First-principles data

Formula, Space group, Method, Average DOS within approximately ±0.4 eV of the Fermi level [states/eV per atom]
IrCuZn6, Pmm2, HSE06, 0.240